Calculated properties

r²SCAN+rVV10 predicts that the band of the O-H stretch of hydrogen-bonded OH bonded to Si (the 2nd highest in wavenumber of 3 such; one mode per cell) at the reacting site after the step O-H* + SiMe3(NEt2) → O-SiMe2(NEt2)* + CH4 on amorphous SiO₂ surface with 4.1 OH groups per nm² (1.5 nm² supercell) (remark: not checked against measurements; one small patch, and a learned potential made the glass; the product may have lower forms) has a surface-normal component of the infrared intensity per cell of 0.0 km/mol.